With PBEsol, we obtain for the (02-21) surface of Y2Fe3Ru (space group R-3m) an E<sub>surf</sub> of 1.92 J m⁻². With r2SCAN+rVV10, we obtain for YInHfTe5 (space group Pnma) a magnetization M of 0.00 Bohr magnetons per atom. Calculations on Ca5 Nb3 O12 (space group P2<sub>1</sub>/c, No. 14) with r²SCAN yield a maximum on-site magnetic moment of 0.31 μB, a magnetization of 0.00 T and an energy by which FM order is favored over the best competing order of -11 meV per magnetic atom. With r2SCAN+U, we obtain for NbV2O6 (space group C2/m) a maximum on-site magnetic moment of 1.48 μB, a magnetization of 0.00 T and an energy by which FM order is favored over the best competing order of -2 meV per magnetic atom. Calculations on BaRuO4 (space group P21/c) with r²SCAN yield a cell volume per atom of 17.2 Å³/atom. Calculations on HgInSb2 (space group R-3m) with r2SCAN+rVV10 yield a cell volume per atom of 26.9 Å³/atom. Calculations on B1 Mn3 Os1 (space group P4mm, No. 99) with r²SCAN yield a mass density of 10.10 g cm⁻³, a decomposition energy ΔE<sub>d</sub> (compound minus competing phases) of 459 meV atom⁻¹, a cohesive energy per atom of 4.60 eV atom⁻¹ and a total DOS at the Fermi energy of 0.52 per eV per atom. With r2SCAN+U, we obtain for Au2 O5 Ti1 Zr1 (space group P1, No. 1) a cell volume per atom of 13.8 Å³/atom. Calculations on Ba1 Gd1 O1 (space group P2<sub>1</sub>/c, No. 14) with r²SCAN yield an E<sub>form</sub> of -2.02 eV atom⁻¹. With HSE06, we obtain for Be1 Mg3 O4 (space group Cmc2<sub>1</sub>, No. 36) a calculated minimum direct energy gap of 6.02 eV and a mass density of 3.43 g cm⁻³. Calculations on Ga2SiTe5 (space group Cc) with r2SCAN+rVV10 yield a mass density of 5.29 g cm⁻³, a decomposition energy ΔE<sub>d</sub> (compound minus competing phases) of 16 meV atom⁻¹ and a cohesive energy per atom of 3.18 eV atom⁻¹. Calculations on Mg2 Se5 W1 (space group Pc, No. 7) with r2SCAN+rVV10 yield a magnetization M of 0.00 Bohr magnetons per atom. Calculations on Be1 Cu4 Ga3 Li3 Sc4 (space group R3m, No. 160) with r²SCAN yield a shear modulus of 39.8 GPa and a modulus of elasticity in tension of 103 GPa. With r²SCAN, we obtain for Fe1 Si2 Y1 (space group Cmcm, No. 63) a shear modulus of 66 GPa and a modulus of elasticity in tension of 167 GPa. Calculations on TiSeF8 (space group P21/c) with r2SCAN+rVV10 yield a magnetization M of 0.00 Bohr magnetons per atom. Calculations on In1 Se1 (space group R-3, No. 148) with r2SCAN+rVV10 yield a magnetization M of 0.00 Bohr magnetons per atom. Calculations on SrMgFe2 (space group I4/mmm) with r²SCAN yield a cell volume per atom of 22.3 Å³/atom. Calculations on NiZrWN4 (space group P1) with r²SCAN yield an E<sub>form</sub> of -0.72 eV atom⁻¹. Calculations on Al1 Fe6 In4 Mn1 O18 (space group Amm2, No. 38) with r2SCAN+U+rVV10 yield a magnetization M of 0.20 Bohr magnetons per atom. With r²SCAN, we obtain for Cr1 Ge2 (space group P4/mmm, No. 123) a maximum on-site magnetic moment of 2.17 μB, a magnetization of 0.00 T, a magnitude of the spin polarization at the Fermi level of 0.00 % and an energy by which FM order is favored over the best competing order of -26.6 meV per magnetic atom. Calculations on Pt3 Sc3 Si2 (space group Cmcm, No. 63) with r²SCAN yield an E<sub>form</sub> of -1.21 eV atom⁻¹. Calculations on Cu1 Fe2 S2 Se2 Tl1 (space group I-4m2, No. 119) with r²SCAN yield a maximum on-site magnetic moment of 3.38 μB, a magnetization of 0.00 T and an energy by which FM order is favored over the best competing order of -417.9 meV per magnetic atom. With r2SCAN+U, we obtain for Al1 Cu2 Fe1 O5 (space group P-1, No. 2) a calculated band gap of 0.75 eV. With diffusion Monte Carlo on cohesion (with LDA's fixed nodes), we obtain for Cu2CdSiS4 (space group I-42m) an atomisation energy per atom calculated with diffusion QMC of 3.46 eV atom⁻¹.